First-principles data

We ran binary-encounter-Bethe (BEB) theory on Hartree-Fock orbitals with an ωB97M-V threshold on gaseous W(CO)5(py) (name: pentacarbonyl(pyridine)tungsten) (remark: not checked against measurements; its ionization threshold is unsure) and found that its maximum total electron ionization cross section σ_max is 29.9 Å² and its position of the maximum in the electron ionisation cross-section is 84 eV. When gaseous Al(PH3) (name: (phosphine)aluminium) is calculated with binary-encounter-Bethe (BEB) theory on Hartree-Fock orbitals with an ωB97M-V threshold (remark: this method missed its lab check), the maximum total electron ionization cross section σ_max is 10.5 Å². When gaseous GaH2(PH3) (name: dihydrido(phosphine)gallium) is calculated with binary-encounter-Bethe (BEB) theory on Hartree-Fock orbitals with an ωB97M-V threshold (remark: this method missed its lab check), the maximum total electron ionization cross section σ_max is 9.03 Å². When gaseous AlF3(C2H4) (name: (ethylene)trifluoroaluminium) is calculated with binary-encounter-Bethe (BEB) theory on G0W0 levels//ωB97X-D3(BJ) (remark: this method missed its lab check), the maximum total electron ionization cross section σ_max is 10.5 Å². When gaseous SiF(NH3) (name: amminefluorosilicon) is calculated with binary-encounter-Bethe (BEB) theory on Hartree-Fock orbitals with an ωB97M-V threshold (remark: this method missed its lab check), the maximum total electron ionization cross section σ_max is 7.94 Å². We ran binary-encounter-Bethe (BEB) theory on G0W0 levels//ωB97X-D3(BJ) on gaseous W(OMe)3 (name: trimethoxotungsten) (remark: not checked against measurements) and found that its maximum total electron ionization cross section σ_max is 21.8 Å² and its position of the maximum in the electron ionisation cross-section is 74 eV. We ran binary-encounter-Bethe (BEB) theory on G0W0 levels//ωB97X-D3(BJ) on gaseous GeF(OH)3 (name: fluorotrihydroxygermane) (remark: this method missed its lab check) and found that its maximum total electron ionization cross section σ_max is 9.58 Å². We ran binary-encounter-Bethe (BEB) theory on G0W0 levels//ωB97X-D3(BJ) on gaseous BMe2(NH3) (name: amminedimethylboron) (remark: this method missed its lab check) and found that its maximum total electron ionization cross section σ_max is 13.4 Å².